Computed values

MnCo [Pm-3m] was studied in DFT-r2SCAN, where its highest magnetic moment on any atom equals 3.02 Bohr magnetons, its magnetic polarization J equals 2.05 T, its spin polarization ratio at the Fermi energy (absolute value) equals 85 % and its energy of the lowest non-ferromagnetic order relative to the ferromagnetic state equals 47.9 meV per magnetic atom.
calcium zinc tin oxide (CaZnSn3O8) [#186] was studied in DFT-r2SCAN, where its formation energy per atom equals -1.99 eV/atom.
Within Boltzmann equation in r²SCAN, zinc beryllium oxide (ZnBe3O4) [#121] (temperature: 300, grain: 20) is found to have an average lattice thermal conductivity at 300 K from the Boltzmann transport equation with r2SCAN of 39.44 W/m·K, a r2SCAN BTE phonon thermal conductivity κ_ph in the direction of poorest heat conduction at 300 K of 38.77 W/m·K, a ratio of maximum to minimum directional lattice thermal conductivity at 300 K from the Boltzmann transport equation with the r2SCAN functional of 1.05, a mean fractional phonon linewidth at T = 300 K from r²SCAN Boltzmann transport calculations of 0.56 %, a relative coherence contribution to the lattice thermal conductivity at 300 K (BTE, r2SCAN) of 0.78 % and an isotropically averaged lattice contribution to the thermal conductivity for a crystallite size of 20 nm at 300 K (DFT, r2SCAN) of 10.8 W/m·K.
Within Boltzmann equation in r²SCAN, BeGeN2 [#115] (temperature: 300) is found to have an average lattice thermal conductivity at 300 K from the Boltzmann transport equation with r2SCAN of 116.12 W/m·K, a smallest principal value of the lattice thermal conductivity tensor at 300 K calculated with the r²SCAN functional of 67.2 W/m·K, a ratio of maximum to minimum directional lattice thermal conductivity at 300 K from the Boltzmann transport equation with the r2SCAN functional of 2.09, a mean fractional phonon linewidth at T = 300 K from r²SCAN Boltzmann transport calculations of 0.22 % and a relative coherence contribution to the lattice thermal conductivity at 300 K (BTE, r2SCAN) of 0.06 %.
Within DFT-r2SCAN, the (01-12) surface of Rb3Mo2N5 [R-3c] (remark: may be polar) is found to have a surface energy γ of 0.70 J m⁻².
gadolinium yttrium oxide (Gd5Y3O12) [#24] was studied in Boltzmann equation in r²SCAN (remark: without scattering by spins), where its ratio of maximum to minimum directional lattice thermal conductivity at 300 K from the Boltzmann transport equation with the r2SCAN functional equals 1.04, its r2SCAN BTE phonon thermal conductivity κ_ph in the direction of poorest heat conduction at 300 K equals 9.53 W/m·K, its average lattice thermal conductivity at 300 K from the Boltzmann transport equation with r2SCAN equals 9.76 W/m·K and its isotropically averaged lattice contribution to the thermal conductivity for a crystallite size of 20 nm at 300 K (DFT, r2SCAN) equals 2.5 W/m·K.
Pb2HfSnO6 [R3] was studied in r²SCAN+rVV10 with the gap of HSE06, with independent particles, where its imaginary refractive index k of the film at 193 nm equals 1.21 and its index of refraction of the film at 193 nm equals 2.37.
Y4N3S(01-15) [#166] was studied in r²SCAN+rVV10, where its surface energy γ equals 1.49 J m⁻².